formation of [Ru(C2H3N)(H2O)5]³⁺ from [Ru(H2O)6]³⁺ and C2H3N in water with loss of H2O, ligand, in any protonation state: acetonitrile
functional: PBE0-D3(BJ)/SMD//B3LYP-D4 with no outer waters
remark: the same calculation in ωB97M-V/SMD missed its lab check; the method's mean absolute error on like measurements is 8.8 log units
lg K for complex formation at 25 °C: 6.4

aqueous-phase ligand exchange [Cu(C2O4)(H2O)4] + C2O4²⁻ → [Cu(C2O4)2(H2O)]²⁻ + 3 H2O, ligand, in any protonation state: oxalate
functional: PBE0-D3(BJ)/SMD//B3LYP-D4 with 12 explicit outer waters
remark: the same calculation in ωB97M-V/SMD missed its lab check; the method's mean absolute error on like measurements is 2.2 log units
lg K for complex formation at 25 °C: 5.8

the aqueous equilibrium [In(H2O)6]³⁺ + C2O4²⁻ ⇌ [In(C2O4)(H2O)4]⁺ + 2 H2O, ligand, in any protonation state: oxalate
functional: PBE0-D3(BJ)/SMD//B3LYP-D4 with no outer waters
remark: the same calculation in ωB97M-V/SMD missed its lab check; the method's mean absolute error on like measurements is 8.8 log units
lg K for complex formation at 25 °C: 20.3

reaction [Zn(H2O)6]²⁺ + C6H5O7³⁻ ⇌ [Zn(C6H5O7)(H2O)3]⁻ + 3 H2O in aqueous solution, ligand, in any protonation state: citrate
functional: LC-ωPBE-D3(BJ)/SMD//B3LYP-D4 with no outer waters
remark: the same calculation in ωB97M-V/SMD missed its lab check; the method's mean absolute error on like measurements is 8.8 log units
lg K for complex formation at 25 °C: 21.0